First-principles data

Within r2SCAN+rVV10, an I4/mmm TiAl3(101)/P6_3/mmc MnTe(0001) junction (remark: this method failed a lab check: work of separation) is found to have a W_sep of 1.61 J/m2.
Within r2SCAN+rVV10, a Pm-3m HfRu(110)/Pnma GdGaO3(001) junction (remark: this method failed a lab check: work of separation) is found to have a W_sep of 2.93 J/m2.
Within r2SCAN+rVV10, MnP-type NiSi(210) with an Au(001) overlayer is found to have a W_sep of 2.74 J/m2, a W_adh (upper limit 2 × metal surface energy) of 2.74 J/m2, a Young contact angle θ_Y of 15 degrees and an interfacial spacing d of 1.45 Å.
a Cmc2_1 Si2N2O(110)/R-3c Cr2O3(01-12) junction was studied in r2SCAN+rVV10, where its W_sep equals 3.03 J/m2, its minimum distance across the interface d_min equals 1.68 Å and its interface dipole potential equals 0.83 eV.
Within r2SCAN+rVV10, I41/amd YSi2(001) on Fm-3m NbN(100) is found to have a W_sep of 1.50 J/m2, a minimum distance across the interface d_min of 1.89 Å and a CPD of 1.36 eV.
Within r2SCAN+rVV10, a Pm-3m ZrIr3(100)/Cmcm V2B3(010) junction is found to have a W_sep of 5.54 J/m2, a minimum distance across the interface d_min of 2.31 Å and a CPD of 0.97 eV.
Within r2SCAN+rVV10, a Fm-3m Ni(100)/P-31m BaSb2O6(10-12) junction (remark: this method failed a lab check: work of separation) is found to have a W_sep of 1.79 J/m2.
a Fm-3m BaF2(110)/Pnma BaCl2(100) junction was studied in r2SCAN+rVV10, where its W_sep equals 0.36 J/m2, its minimum distance across the interface d_min equals 2.50 Å and its interface dipole potential equals -1.96 eV.